Calculated properties

At the PBE0-D3(BJ)//ωB97X-D3(BJ) level, the gas-phase silylation Ru(CH2CHCH2)2(1,5-C8H12) + SiH4 → Ru(CH2CHCH2)(SiH3)(1,5-C8H12) + CH3CHCH2 (cod: 1,5-cyclooctadiene) (remark: not checked against measurements) shows a ΔHr(T = 298 K) of 10.2 kJ/mol.
According to ωB97M-V//ωB97X-D3(BJ), Rh(C2H4)2(acac) + H2S → RhH(C2H4)2(acac)(SH) (gas phase, oxidative addition) (acac: acetylacetonate) (remark: this method missed its lab check on transition metals' reaction enthalpies) has a ΔHr(T = 298 K) of 11.6 kJ/mol, a Gibbs free energy change for the reaction at 100 °C and 1 bar of 66.4 kJ/mol, a Gibbs free energy change for the reaction at 200 °C and 1 bar of 81.0 kJ/mol, a Gibbs free energy change for the reaction at 300 °C and 1 bar of 95.4 kJ/mol and a Gibbs free energy change for the reaction at 400 °C and 1 bar of 109.6 kJ/mol.
According to PW6B95-D3(BJ)//ωB97X-D3(BJ), the gas-phase abstraction Ta(CH3)3Cl2 + OH → Ta(CH2)(CH3)2Cl2 + H2O (remark: the same calculation in ωB97M-V missed its lab check on transition metals' reaction enthalpies) has a ΔHr(T = 298 K) of -85.1 kJ/mol.
At the ωB97M-V//ωB97X-D3(BJ) level, RhF6 + HN(CH3)2 → Rh(N(CH3)2)F5 + HF (protonolysis, gas phase) (remark: this method missed its lab check on transition metals' reaction enthalpies; spin-contaminated) shows a ΔHr(T = 298 K) of -298.9 kJ/mol, a Gibbs free energy change for the reaction at 100 °C and 1 bar of -295.1 kJ/mol, a Gibbs free energy change for the reaction at 200 °C and 1 bar of -294.0 kJ/mol, a Gibbs free energy change for the reaction at 300 °C and 1 bar of -293.2 kJ/mol and a Gibbs free energy change for the reaction at 400 °C and 1 bar of -292.5 kJ/mol.
According to ωB97M-V//ωB97X-D3(BJ), the gas-phase oxidative-addition pathway from CoCl2 + CH4 to CoH(CH3)Cl2 (remark: this method missed its lab check on transition metals' reaction enthalpies; spin-contaminated; a species has a lower, rearranged form) has a ΔHr(T = 298 K) of 238.0 kJ/mol, a Gibbs free energy change for the reaction at 100 °C and 1 bar of 282.3 kJ/mol, a Gibbs free energy change for the reaction at 200 °C and 1 bar of 293.5 kJ/mol, a Gibbs free energy change for the reaction at 300 °C and 1 bar of 304.3 kJ/mol and a Gibbs free energy change for the reaction at 400 °C and 1 bar of 314.7 kJ/mol.
At the r²SCAN-D4//ωB97X-D3(BJ) level, the silylation channel of the gas-phase ReF6 + Si2Cl6 reaction leading to Re(SiCl3)F5 + SiCl3F (remark: not checked against measurements; strong spin-orbit coupling is left out) shows a ΔHr(T = 298 K) of -60.6 kJ/mol.
At the CCSD(T)//ωB97X-D3(BJ) level, the gas-phase protolysis Ir(CH2CHCHCH2)Cp + N2H4 → Ir(CH2CHCHCH2)(NH2NH) + CpH (remark: the same calculation in ωB97M-V missed its lab check on transition metals' reaction enthalpies) shows a ΔHr(T = 298 K) of 155.0 kJ/mol.
At the ωB97M-V//ωB97X-D3(BJ) level, the gas-phase oxidative-addition pathway from CuCl + GeH4 to CuH(GeH3)Cl (remark: this method missed its lab check on transition metals' reaction enthalpies; a species has a lower, rearranged form; a species is a high-lying triplet, not what would really form) shows a ΔHr(T = 298 K) of 185.6 kJ/mol, a Gibbs free energy change for the reaction at 100 °C and 1 bar of 217.7 kJ/mol, a Gibbs free energy change for the reaction at 200 °C and 1 bar of 226.6 kJ/mol, a Gibbs free energy change for the reaction at 300 °C and 1 bar of 235.3 kJ/mol and a Gibbs free energy change for the reaction at 400 °C and 1 bar of 243.8 kJ/mol.